DFT results

At the GLLB-SC level, antiperovskite Ca3SbN (+1% uniaxial strain along [110]) shows a theoretical smallest direct gap of 1.611 eV.
According to PBEsol, Ag2MgHgAs2S6 (space group P1) (+1.5% uniaxial strain along [100], other dimensions held) has a theoretical smallest direct gap of 1.317 eV.
At the PBE level, InGaAl8As10 (space group Cm) shows a theoretical smallest direct gap of 1.190 eV.
At the HSE06 level, FeB2 (space group Pnma) (+1% biaxial strain in the (010) plane) shows a theoretical smallest direct gap of 1.430 eV.
At the PBE level, willemite-II silicon nitride shows a theoretical smallest direct gap of 4.179 eV. In the lab, Si3N4 (c (cubic), Fd-3m) shows a band gap of 4.8 eV.
At the PBEsol level, NaLiTaNbO6 (space group R3) (+1.5% biaxial strain in the (0001) plane) shows a theoretical smallest direct gap of 3.080 eV.
At the LDA level, SnSi3 (space group Cmcm) shows a theoretical smallest direct gap of 0.360 eV.
According to GLLB-SC, beta-GaS (space group P63/mmc) (+1.5% uniaxial strain along [1-100], other dimensions held) has a theoretical smallest direct gap of 2.666 eV. When unstrained GaS (P63/mmc) is measured, the smallest direct gap is 2.83 eV (single crystal, 298 K, E0 reflection peak at zone centre, possibly excitonic, same for both polarizations).
According to HSEsol, InCu7O4 (space group P2/m) has a theoretical smallest direct gap of 1.638 eV.
At the HSE06@PBE level, MgHfN2 (space group I-42d) shows a theoretical smallest direct gap of 3.832 eV.
According to PBE, a 2D form of PtSSe has a theoretical smallest direct gap of 1.600 eV.
At the LDA (VWN) level, Y2AlN3 (space group I4/mmm) shows a theoretical smallest direct gap of 0.522 eV.
According to HSE06@PBE, Sr2HfSnO6 (space group Fm-3m) has a theoretical smallest direct gap of 5.808 eV.
At the PBEsol level, Ga2Al4PAs5 (space group P3m1) (+2.4% shear strain between [0001] and [1-100]) shows a theoretical smallest direct gap of 0.982 eV.
According to LDA+SOC, WMoS3Se (space group P3m1) has a theoretical smallest direct gap of 0.923 eV.
At the GW (G₀W₀@PBE) level, Al2PAs (space group P-4m2) (+4.5% shear strain between [001] and [110]) shows a theoretical smallest direct gap of 1.929 eV.